* K$_{3}$B$_{6}$O$_{10}$Br (space group No. 160): QSGW with the vertex band gap by QSGW with the vertex 9.27 eV, least direct gap by QSGW with the vertex 9.27 eV
* BaSrNH (space group No. 160): QSGW with the vertex band gap by QSGW with the vertex 3.08 eV, least direct gap by QSGW with the vertex 3.19 eV
* LiTaN$_{2}$ (space group No. 166): QSGW with the vertex band gap by QSGW with the vertex 2.26 eV, least direct gap by QSGW with the vertex 3.17 eV
* NaNbN$_{2}$ (space group No. 166): QSGW with the vertex band gap by QSGW with the vertex 2.04 eV, least direct gap by QSGW with the vertex 2.33 eV